First-principles data

We ran r2SCAN on HSE06 geometries on a Ge–C defect pair (Ge_Al–C_N) in wurtzite AlN (P63mc) (charge -1, spin 1/2, about Cs symmetry, nucleus: Al with 4 N at 1.86 to 1.92 Å, 3.15 Å from the atom with the most spin) (remark: this charge is never the stable one; the isotropic part lacks core polarization) and found that its isotropic ²⁷Al hyperfine coupling a is 15.4 MHz and its axial ²⁷Al hyperfine coupling b (A∥ = a + 2b) is 1.69 MHz.